Zn2TiON2 in Cmc21
functional: r²SCAN
magnetic moment per atom: 0.00 μ_B/atom

Ca₆HfO₈ in Fm3̄m
functional: r2SCAN+rVV10
magnetic moment per atom: 0.00 μ_B/atom

Lu3NiGa5 in P-62m
functional: r²SCAN
magnetic moment per atom: 0.00 μ_B/atom

Ge₂Te₃ in R3̄m
functional: vdW-DF-cx
magnetic moment per atom: 0.00 μ_B/atom

InGa2AlO6 in C2/c
functional: HSEsol
magnetic moment per atom: 0.00 μ_B/atom

Ga3AlP4 in P-43m
functional: r²SCAN
magnetic moment per atom: 0.00 μ_B/atom

FeVMoO₇ in P1̄
functional: r2SCANh
magnetic moment per atom: 0.00 μ_B/atom

PbSiO₄ in P3₁21
functional: r²SCAN
magnetic moment per atom: 0.00 μ_B/atom

Cd₂ZnS₃ in Imm2
functional: HSE06
magnetic moment per atom: 0.00 μ_B/atom

CaY₂O₂ in I4/mmm
functional: r2SCAN+rVV10
magnetic moment per atom: 0.00 μ_B/atom

YNb₆Sn₆ in P6/mmm
functional: r²SCAN
magnetic moment per atom: 0.00 μ_B/atom

Ca3Nd2Ge4 in P21/c
functional: r²SCAN
remark: 4f moments left out
magnetic moment per atom: 0.00 μ_B/atom